formula, symmetry, case, theory, lowest optical phonon at the zone centre (negative if imaginary) [cm⁻¹]
rhombohedral elemental antimony, R-3m, biaxially strained by +0.75% in the (0001) plane, PBEsol, 82.60
Bi2Th, P4/nmm, -, r2SCAN, 40.87